Simulation summary

| Formula | System | Theory | Remark | Harm. freq. [cm^-1] |
|---|---|---|---|---|
| SiO2 (amorphous, surface OH: 4.1 nm⁻²) | loss peak (mostly the C-H stretch of CH bonded to two C and Ru) in the infrared difference spectrum (after less before, reacting groups only, field normal to the surface, 20 cm-1 line width) of the step O-H* + O-Ru(EtCp)* → (O)2Ru* + EtCpH (earlier: Ru(EtCp)(dmpd) binds at O-H and loses dmpd as Hdmpd; dmpd = 2,4-dimethylpentadienyl), computational cell 1.5 nm² in area | r2SCAN+rVV10 | such values missed their lab check in r2SCAN+rVV10; one small patch, and a learned potential made the glass; the product may have lower forms | 3218 |